DFT results

orthorhombic W3MoS8 (Pmm2, #25), Sb-on-S substitution (site 1 of 4), 1-in-16 replacement; SevenNet-l3i5+D3(BJ) (machine-learned potential); substitution energy: 2.20 eV
orthorhombic TiNiSi2 (Pmn2_1, #31), (100)-oriented surface, 5.7-Å-thick slab; DFT-PBEsol; workfunction: 4.48 eV
stishovite (SiO2) (P42/mnm), (001) surface, 5.4 Å film; revPBE (remark: doubtful: it includes the strain energy of another functional's geometry); γ_surf: 0.22 J/m²; vs expt.: SiO2 (phase not stated): mean surface energy 0.287 J/m² (surface free energy in vacuo)
alpha-lithium gallium oxide, (11-20)-oriented surface, 7.3-Å-thick slab; DFT-PBEsol; IP: 5.84 eV
orthorhombic germanium(IV) selenide (GeSe2) (Fdd2, #43), (100)-oriented surface, 9.8-Å-thick slab; revTPSS (remark: doubtful: it includes the strain energy of another functional's geometry); γ_surf: 0.27 J/m²
hexagonal Na2ZnTaO4 (P-6m2, #187), N-on-O substitution (next to 3 Ta), 25% N doping; DFT (LDA); DOS within ~0.4 eV of E_F: 0.079 states/eV per atom
BaSi2 (P6/mmm); SCAN (remark: doubtful: it includes the strain energy of another functional's geometry); formation energy: -0.34 eV atom⁻¹; vs expt.: BaSi2 (Pnma): formation enthalpy -36.6 kcal/mol (298 K)
wurtzite GaN (P63mc), Zn substituting for Ga, 5.56% Zn; DFT-PBE; unit-cell edge length a: 3.219 Å; c: 5.260 Å; average bond length at the dopant site (4 nearest neighbors): 2.033 Å; lattice volume change on a per-atom basis: 0.275 %
rhombohedral NaLiTaNbO6 (R3, #146); MS2 (remark: doubtful: it includes the strain energy of another functional's geometry); formation energy: -2.61 eV atom⁻¹
zinc blende SnGe, (110)-oriented surface, H-passivated thin film, t = 10.8 Å; DFT-PBEsol; nucleus-to-nucleus film thickness excluding hydrogen atoms: 8.559 Å; smallest separation between two non-hydrogen atoms: 2.622 Å
rhombohedral InGaPAs (R3m, #160), (11-20)-oriented surface, 8.3-Å-thick slab; PBEsol+D3(BJ); IP: 5.06 eV
Ga4AlAs5 (I-4); DFT-PBEsol; CBM effective mass: 0.04 mₑ
Bi2InSbTe6, ultrathin sheet; DFT-PBE (remark: doubtful); IP: 5.32 eV
CsCl-type HfCo, (110)-oriented surface, 8.9-Å-thick slab; DFT-PBE; γ_surf: 1.68 J/m²
orthorhombic IrPtGe2 (Pmn2_1, #31); DFT-PBE (remark: doubtful: it includes the strain energy of another functional's geometry); formation energy: -0.35 eV atom⁻¹
orthorhombic In2PAs (Pmn2_1, #31), (100)-oriented surface, 8.6-Å-thick slab; r2SCAN+D3(BJ); IP: 5.31 eV